Calculated properties

orthorhombic Sr4FeSbO8 [Cmmm], As_{O} (next to 1 Fe), 1 of 16 replaced | r2SCAN+rVV10 (remark: not the ground state) | total spin moment m_s of the cell 9 μ_B | maximum local spin moment 3.961 μ_B
rhombohedral YRh4Ga2Al [R-3m], Rh_{Ga}^×, 32-atom supercell | SOGGA | DOS within ~0.4 eV of E_F 0.391 states/eV per atom
tetragonal vanadium nitride(110) slab [I4_1md], 6.6 Å thick layer | DFT-r2SCAN | E_vac − E_VBM 3.19 eV
Y2LuScO6 [P21/c], (010) surface, 5.5 Å film | DFT-HSE06 | EA 2.06 eV
PtNb2S4Se2 [C2/m] | r2SCAN+D3(BJ) | average spacing between adjacent layers 5.956 angstrom
tetragonal TiAg4 [I4/m] | OFR2 (remark: doubtful: it includes the strain energy of another functional's geometry) | formation energy 0.04 eV atom⁻¹
monoclinic yttrium zirconate(010) slab [C2/m], 4.7 Å thick layer | DFT-HSE06 | E_vac − E_VBM 6.11 eV
tetragonal Ti3CoZn2(101) slab [P4/mmm], 11.5 Å thick layer | DFT-r2SCAN (remark: doubtful) | magnetization M 0.27 μB per atom
ZrTa2NbN4 [P-6m2], neutral H interstitial, 32-atom cell, from the pure elements | DFT-HSE06 (remark: doubtful: it includes the strain energy of another functional's geometry) | formation energy E_f 0.57 eV
monoclinic Tl2WCl4Br2 [C2/m] | DFT-PBEsol | shortest interatomic distance 2.345 angstrom
rhombohedral LuCd8S9 [R3m], far configuration | PET-OMat-S (machine-learned potential) | pair interaction energy (negative = attractive) 0.891 eV
TbAg2Si2 [I4/mmm] | DFT-PBEsol | theoretical electronic band gap 0.00 eV
Mg3Sc4Ru [P4/mmm], (110) surface, 11.4 Å film | DFT-HSE06 (remark: doubtful) | DOS within ~0.2 eV of E_F 0.673 states/eV per atom
orthorhombic LaPdAs [Cmcm] | vdW-DF (remark: doubtful: the average over energy may be far from the value at the Fermi level itself, and can even change the other way) | DOS within ~0.4 eV of E_F 0.481 states/eV per atom
monoclinic Ca3Pt7Al2 [C2/m], V_{Pt}^× (7-fold site), 36-atom supercell | BEEF-vdW | DOS within ~0.4 eV of E_F 0.427 states/eV per atom
triclinic Y5CS5 [P-1], C_{i}^×, vs. pure elements, 33 atoms/cell | DFT-PBEsol | formation energy E_f -0.04 eV